First-principles data

## aqueous [Zr(C2H3O2)2(OH)3]⁻, pentagonal bipyramidal, singlet, ligand bound by 4 carboxyl O; ligand, in any protonation state: acetate
B3LYP-D4/C-PCM with 12 explicit outer waters results
average Zr–O(carboxyl) bond length: 2.334 Å
average Zr–OH bond length: 2.033 Å
n$_{HB}$ donated to outer-shell waters: 2
number of solute–outer water hydrogen bonds with the solute as acceptor: 10